DFT results

PET-OMAD-S (machine-learned potential) predicts that MgTiIrIn in F-43m, cubic has a shear modulus (Hill average) of 34.59 GPa, a Young's modulus (Hill average) of 96.06 GPa, an elastic constant C11 of 159.6 GPa, an elastic constant C12 of 135.8 GPa, an elastic constant C44 of 68.16 GPa and a Poisson's ratio (Hill average) of 0.389. PET-OMat-S (machine-learned potential) predicts that Ti3MoCu2 in P4/mmm, tetragonal has a shear modulus (Hill average) of 38.43 GPa, a Young's modulus (Hill average) of 105.1 GPa, an elastic constant C11 of 182.7 GPa, an elastic constant C12 of 122.5 GPa, an elastic constant C13 of 107.2 GPa and an elastic constant C33 of 159.1 GPa. PET-OMat-S (machine-learned potential) predicts that Ba3Mn2S6 in I4/mmm, tetragonal has a shear modulus (Hill average) of 20.42 GPa, a Young's modulus (Hill average) of 53.66 GPa, an elastic constant C11 of 75.01 GPa, an elastic constant C12 of 45.92 GPa, an elastic constant C13 of 28.69 GPa and an elastic constant C33 of 76.42 GPa. PET-OMAD-S (machine-learned potential) gives Ga2Al2NP3 in C2, monoclinic a shear modulus (Hill average) of 55.46 GPa, a Young's modulus (Hill average) of 140.2 GPa, a Poisson's ratio (Hill average) of 0.264, a Vickers hardness (empirical estimate) of 8.375 GPa, a longitudinal speed of sound in a polycrystal of 6.952 km/s and a transverse speed of sound in a polycrystal of 3.936 km/s. PBEsol predicts that MgYCuAsP in Cm has a shear modulus (Hill average) of 42.67 GPa, a Young's modulus (Hill average) of 107.2 GPa, a highest zone-centre vibration of the computed cell of 356.7 cm⁻¹, an energy of mixing from MgYCuP2 and MgYCuAs2 in the P3m1 structure of 3.137 meV/atom, a Poisson's ratio (Hill average) of 0.257 and a longitudinal speed of sound in a polycrystal of 5.175 km/s. PET-MAD-S 1.6 (machine-learned potential) gives WNb2Si2 in P4/mbm, tetragonal a shear modulus (Hill average) of 107.7 GPa, a Young's modulus (Hill average) of 272.8 GPa, an elastic constant C11 of 346.0 GPa, an elastic constant C12 of 131.0 GPa, an elastic constant C13 of 133.3 GPa and an elastic constant C33 of 275.8 GPa. PET-OMat-S (machine-learned potential) predicts that BaAgSi6 in P4/mmm, tetragonal has a shear modulus (Hill average) of 22.04 GPa, a Young's modulus (Hill average) of 59.66 GPa, an elastic constant C11 of 104.3 GPa, an elastic constant C12 of 53.67 GPa, an elastic constant C13 of 41.71 GPa and an elastic constant C33 of 128.2 GPa. PET-OMAD-S (machine-learned potential) predicts that PtCu4 in I4/m, tetragonal has a shear modulus (Hill average) of 46.54 GPa, a Young's modulus (Hill average) of 128.2 GPa, an elastic constant C11 of 225.9 GPa, an elastic constant C12 of 144.0 GPa, an elastic constant C13 of 156.2 GPa and an elastic constant C33 of 205.2 GPa. r2SCAN gives ordered Al0.25In0.5Ga0.25OF in Cm, monoclinic a shear modulus (Hill average) of 30.06 GPa, a Young's modulus (Hill average) of 83.51 GPa, a highest zone-centre vibration of the computed cell of 763.8 cm⁻¹, a Poisson's ratio (Hill average) of 0.389, a longitudinal speed of sound in a polycrystal of 5.850 km/s and a transverse speed of sound in a polycrystal of 2.492 km/s. PET-MAD-S 1.6 (machine-learned potential) gives Pb7Se5Te2 in R-3m, rhombohedral a shear modulus (Hill average) of 21.58 GPa, a Young's modulus (Hill average) of 55.71 GPa, an elastic constant C11 of 71.65 GPa, an elastic constant C12 of 25.00 GPa, an elastic constant C13 of 36.36 GPa and an elastic constant C33 of 60.74 GPa. PET-MAD-S 1.6 (machine-learned potential) predicts that Zr2PdBi3 in P-4m2, tetragonal has a shear modulus (Hill average) of 28.96 GPa, a Young's modulus (Hill average) of 77.86 GPa, an elastic constant C11 of 118.4 GPa, an elastic constant C12 of 84.60 GPa, an elastic constant C13 of 52.51 GPa and an elastic constant C33 of 134.1 GPa. PET-MAD-S 1.6 (machine-learned potential) gives AgZn2InSe4 in I-42m, tetragonal a shear modulus (Hill average) of 19.88 GPa, a Young's modulus (Hill average) of 53.18 GPa, an elastic constant C11 of 69.55 GPa, an elastic constant C12 of 45.46 GPa, an elastic constant C13 of 47.03 GPa and an elastic constant C33 of 73.25 GPa.